DFT results

At the HSE06 level, an Al-on-Mg substitution in Ca<sub>4</sub>MgAu [F-43m, cubic] (1 of 4 replaced) shows a density of states within about 0.4 eV of the Fermi level of 0.679 states/eV per atom. At the PBEsol level, the PtCuAl (110) surface [F-43m, cubic] (6.1-Å-thick slab) shows a surface energy of 1.35 J/m². According to MS-PBEl, the MgWRh<sub>2</sub> (110) surface [P4/mmm, tetragonal] (4.0-Å-thick slab) has a work function of 4.41 eV. According to HSE06, the Ag<sub>2</sub>CdSiSeTe<sub>3</sub> (010) surface [Cm, monoclinic] (4.4-Å-thick slab) has a computed smallest direct gap of 2.561 eV. According to r²SCAN, Au2AgIn2Sn [P-4m2] has a computed band gap of 0.00 eV. At the HSE06 level, the (010) surface of Ru2AgCu3 [Amm2] (6.3 Å film) shows a density of states within about 0.2 eV of the Fermi level of 0.433 states/eV per atom. According to LDA, LuScTa2O8 [P2] (remark: doubtful) has a mean electron effective mass of 1.71 electron masses. According to PBEsol, a neutral missing Ru atom in Ba<sub>3</sub>Ru<sub>2</sub>ZnO<sub>9</sub> [P-3m1, trigonal] (30-atom supercell, referenced to the pure elements) has a formation energy of 6.14 eV. According to mBEEF, SrPtPdO<sub>6</sub> [P312, trigonal] has a density of states within about 0.2 eV of the Fermi level of 1.053 states/eV per atom. At the PBEsol level, Sn substituting for Te in TeO3 [R-3c] (1 in 8) shows a net spin moment of the cell of 2 μB and a largest spin moment on one atom of 0.165 μB. At the MACE-MPA-0 (machine-learned potential) level, BaAg<sub>4</sub>Zn [P-6m2, hexagonal] shows a volume of 23.2 Å³ per atom. At the HISS level, a Hf-on-Nb substitution in NbPd<sub>2</sub>Al<sub>3</sub> [P4/mmm, tetragonal] (1 of 4 replaced) shows a density of states within about 0.4 eV of the Fermi level of 0.279 states/eV per atom. According to revTPSS, a neutral Sn-on-S antisite (next to 1 Pb and 5 Sn) in PbSn<sub>4</sub>S<sub>5</sub> [I4, tetragonal] (30-atom supercell, referenced to the pure elements) (remark: doubtful: it includes the strain energy of another functional's geometry) has a formation energy of 1.90 eV. According to r²SCAN, a Ti-on-Zr substitution in Zr<sub>2</sub>Co [I4/mcm, tetragonal] (1 of 16 replaced) has a substitution energy of 0.14 eV. At the HSE06 level, the CdZn<sub>2</sub>Te<sub>3</sub> (100) surface [Cmc2<sub>1</sub>, orthorhombic] (19.7-Å-thick slab) shows a surface energy of 0.22 J/m². At the HSE06 level, the SrCo<sub>2</sub>Sb<sub>2</sub> (101) surface [I4/mmm, tetragonal] (12.0-Å-thick slab) shows a computed band gap of 0.00 eV.